Calculated properties

gaseous Mn(EtCp)(OH), name: (ethylcyclopentadienyl)(hydroxo)manganese; ωB97M-V without VV10//ωB97X-D3(BJ); total dipole moment 1.34 D
gaseous Ta(CH3)2BrCl2; ωB97X-D3(BJ); permanent dipole moment 1.35 D
gaseous MoH(SH)(CO)5; ωB97X-D3(BJ); permanent dipole moment 2.11 D
gaseous Sc(C2H5)3; ωB97X-D3(BJ); permanent dipole moment 0.93 D
gaseous Ni(hfac)2(MeCN)2, from the crystal with space group Cmce, 2 formula units per primitive cell; rev-vdW-DF2; total dipole moment 0.14 D; mean Ni-N bond length 2.011 Å; mean Ni-O bond length 2.027 Å
gaseous WOFI3; ωB97X-D3(BJ); permanent dipole moment 1.10 D
gaseous FeMn(acac)3(hfac)2, from the P-1 crystal, 2 f.u. per primitive cell, disorder replaced by an ordered model; rev-vdW-DF2; total dipole moment 8.89 D; mean Mn-O bond length 2.133 Å; mean Fe-O bond length 2.024 Å
gaseous MoO(CH3CH(CH3)O)Cl2; ωB97X-D3(BJ); permanent dipole moment 4.42 D
gaseous B(NH2)(NHtBu)2, name: aminobis(tert-butylamino)borane; ωB97M-V without VV10//ωB97X-D3(BJ); total dipole moment 0.20 D
gaseous Mo(CH2CHCH2)3(C2H5); ωB97X-D3(BJ); permanent dipole moment 1.26 D
gaseous Al2(C7H16NO)2(tBu)4 (C7H16NO has SMILES CC(C)(C)NCCC[O-]), from the crystal with space group C2/c, 4 formula units per primitive cell, hypothetical packing copied from the Ga analogue, an ordered model of a disordered crystal; rev-vdW-DF2; total dipole moment 1.51 D; mean Al-O bond length 1.874 Å; mean Al-C bond length 2.020 Å
gaseous CH3Si(CH3)2SiHCl2; ωB97X-D3(BJ); permanent dipole moment 2.87 D
gaseous Re(Me)4O, from the crystal, s.g. C2/c, 2 f.u./primitive cell; rev-vdW-DF2; total dipole moment 2.11 D; mean Re-O bond length 1.708 Å; mean Re-C bond length 2.124 Å
gaseous Sn(N(CH3)2)3(CH3O); ωB97X-D3(BJ); permanent dipole moment 1.28 D
gaseous Rh(SiH2Cl)(hfac)Cl(CO), hfac: hexafluoroacetylacetonate; ωB97X-D3(BJ); permanent dipole moment 1.38 D
gaseous MoH(SiH3NC(CH3)3)((CH3)3CN)(N(CH3)2)2; ωB97X-D3(BJ); permanent dipole moment 5.48 D
gaseous Nb(CH3N(CH3)NH)Br4; ωB97X-D3(BJ); permanent dipole moment 7.62 D
gaseous Al(iPr-amd)(C2H5)2, iPr-amd: N,N'-diisopropylacetamidinate; ωB97X-D3(BJ); permanent dipole moment 3.73 D
gaseous Pt(CH3O)2(MeCp)(CH3); ωB97X-D3(BJ); permanent dipole moment 4.10 D
gaseous MoF5(hmds), name: (bis(trimethylsilyl)amido)pentafluoromolybdenum; ωB97M-V without VV10//ωB97X-D3(BJ); total dipole moment 6.86 D
gaseous GeH3OCH(CH3)2; ωB97X-D3(BJ); permanent dipole moment 1.20 D
gaseous MoO2(acac)I, acac: acetylacetonate; ωB97X-D3(BJ); permanent dipole moment 7.92 D
gaseous Zn(OH)2; ωB97X-D3(BJ); permanent dipole moment 1.93 D
gaseous Pt(MeCp)F3; ωB97X-D3(BJ); permanent dipole moment 10.79 D